First-principles data

[ωB97X-D3(BJ)] gaseous CFCl2Br⁺, doublet, in loosely held pieces, cation of: bromodichlorofluoromethane: C-F distance = 1.265 Å, shortest C-Cl distance = 1.628 Å, C-Br distance = 3.306 Å
[ωB97X-D3(BJ)] gaseous CFBr2I⁻, doublet, anion of: dibromofluoroiodomethane: C-F distance = 1.345 Å, C-Br distance (center to ligand) = 1.967 Å, C-I distance = 2.704 Å, Br-C-Br angle = 109 degrees, Br-C-F angle = 107 degrees, Br-C-I angle = 113 degrees
[ωB97X-D3(BJ)] gas-phase reaction between WOF4 and CH3 yielding WOF3 and CH3F by abstraction: C-F distance (new bond in the second product) = 1.39 Å, C-F Mayer bond order (new bond in the second product) = 0.86, Hirshfeld charge on the C in the second product = -0.01 e
[ωB97X-D3(BJ)] gaseous CFCl, name: chlorofluoromethylene: C-F distance = 1.298 Å, C-Cl distance = 1.734 Å, Cl-C-F angle = 107 degrees
[ωB97X-D3(BJ)] gaseous CF2Br2, name: dibromodifluoromethane: C-F distance (center to ligand) = 1.333 Å, C-Br distance (center to ligand) = 1.923 Å, Br-C-Br angle = 111 degrees, Br-C-F angle = 109 degrees, F-C-F angle = 108 degrees